Computed values

compound; symmetry; system; functional; remark; density of states within about 0.2 eV of the Fermi energy [states/eV per atom]
trigonal TaMoN₂; P3̄m1; (101̄0) slab, d_slab = 5.0 Å; PBEsol; doubtful; 0.350